Simulation summary

With LDA, we obtain for a C-for-N substitution (site 7 of 7) in tetragonal Al₂Sc₄GaN₇ (I4mm) (14.3% C) (remark: doubtful) a net spin moment of the cell of 0.249 μB and a largest spin moment on one atom of 0.106 μB. Calculations on a neutral W vacancy (next to 6 S) in WSSe (P-6m2) (24-atom cell) with LDA (remark: doubtful) yield a net spin moment of the cell of 0.445 μB and a largest spin moment on one atom of 0.047 μB. With PBE+D3, we obtain for a Se-for-Cl substitution in B1 NaCl (1 in 16) a net spin moment of the cell of 1 μB and a largest spin moment on one atom of 0.779 μB. Calculations on a neutral interstitial Li atom in tetragonal ZrHf₃O₈ (I4̄2m) (24-atom cell) with PBE yield a net spin moment of the cell of 1 μB.